Simulation summary

formula & space group & method & elastic Debye temperature [K] & measured \\
\hline
WFeCoSi & F-43m & GGA-PBEsol & 345.8 & - \\
Ba3SnTe4 & Pm-3m & GGA-PBEsol & 172.9 & - \\
Sr2GaO3H & I4mm & GGA-PBEsol & 452.5 & - \\
AgGeNO & Pmmn & GGA-PBEsol & 379.2 & - \\
K2CdSnS4 & I-42m & GGA-PBEsol & 223.4 & - \\
LaPdZn2Al & Imm2 & r²SCAN & 222.4 & - \\
ordered Ga0.25In0.75Sb0.75As0.25 & Pmm2 & PET-MAD-S 1.6 (machine-learned potential) & 215.3 & - \\
ordered Na0.5K0.5In0.5Ga0.5F3 & F-43m & GGA-PBEsol & 259.0 & - \\
Ba2LuO3F & P4/nmm & GGA-PBEsol & 303.5 & - \\
WAu5 & Cmmm & GGA-PBEsol & 191.0 & - \\
PbMg3TeSSe2 & Cm & GGA-PBEsol & 168.7 & - \\
RbCdBiBr3Cl3 & P1 & r²SCAN & 113.6 & - \\
AgInTe2 & R3m & GGA-PBEsol & 139.2 & AgInTe2 (I-42d): Debye temperature = 155.9 K (extrapolated to 0 K) \\
RbAgTe & P-6m2 & GGA-PBEsol & 171.8 & - \\
Ba2NiLi & R3m & GGA-PBEsol & 124.0 & - \\
KNaLiVSe4 & I-4 & GGA-PBEsol & 141.7 & - \\
Na4Au2PBi & Amm2 & GGA-PBEsol & 174.9 & - \\
Sc3YAl2N6 & P-3m1 & r²SCAN & 820.3 & - \\
Zr2WNi & P4/mmm & GGA-PBEsol & 286.2 & - \\
Mg5Pt3 & Cmmm & GGA-PBEsol & 255.8 & - \\
InGaAlAs3 & Cm & GFN1-xTB (tight binding) & 228.3 & - \\
Ga2AlPAs2 & Cm & PET-OMat-S (machine-learned potential) & 364.9 & - \\
ordered Na0.5Li0.5InTe2 & I-4 & GGA-PBEsol & 125.9 & - \\
Ti4CN3 & Pmmm & GGA-PBEsol & 966.7 & - \\
KYSSe & R3m & GGA-PBEsol & 299.9 & - \\
NbMo5PtCu & Pmm2 & GGA-PBEsol & 396.6 & - \\
CaLaSe2 & P4/mmm & LDA & 298.3 & - \\
InAl3PSb3 & R3m & PET-OMat-S (machine-learned potential) & 275.8 & - \\
MgCdZnS3 & P3m1 & GGA-PBEsol & 281.4 & - \\
Co2TaAl3 & Cmmm & GGA-PBEsol & 401.9 & - \\
CsKRbIrH6 & F-43m & GGA-PBEsol & 207.6 & - \\
Zn2Sn2AsBi3 & C2 & SevenNet-l3i5 (machine-learned potential) & 121.9 & - \\